* NiInC (Pm, no. 6): r2SCAN E_f -0.08 eV/atom
* BeGa2Te2 (I41/amd): r²SCAN+rVV10 E_f -0.30 eV/atom
* Ag2CuO(SeO3) (P-1, no. 2): r²SCAN+rVV10 E_f -0.55 eV/atom
* Nb2VN3 (P-3m1, no. 164): r2SCAN E_f -1.30 eV/atom
* ordered Mo5Ge0.4Si1.6 (C2/c, no. 15), without spin polarization: r2SCAN E_f -0.26 eV/atom
* Tl2Ca2O5 (Cmc2_1, no. 36): r2SCAN E_f -1.89 eV/atom
* ScGaHfO5 (Pnma, no. 62): r2SCAN E_f -3.23 eV/atom
* SiTeO5 (P21): r²SCAN+rVV10 E_f -1.86 eV/atom